Computed values

Li2HfI6 (R-3) / HSE06+D3 / formation energy: -1.20 eV/atom
In₅Ta₁₈TlW₁₂ (Pmm2) / DFT-r2SCAN / volume: 18.8 Å³/atom
N₄TaZr₃ (R-3m) / DFT-r2SCAN / net magnetic moment: 0.00 μB/atom
Be₂GeN₄Si (I-4) / TASK / calculated excess of the least direct gap over the band gap in TASK: 0.13 eV
AsLaS (P2₁/m) / DFT-HSE06 / calculated least direct gap: 0.40 eV / calculated band gap with spin-orbit coupling: 0.39 eV
Ba₇Bi₇O₁₈ (R-3) / r²SCAN+U / density: 7.56 g/cm³
Cd₃O₄Zn (R-3m) / a fit to the RPA's screening (on r²SCAN's bands) / inverse range of the screening: 1.45 Å⁻¹
O₉Ti₃V₂ (C2/c) / DFT-HSE06 / net magnetic moment: 0.00 μB/atom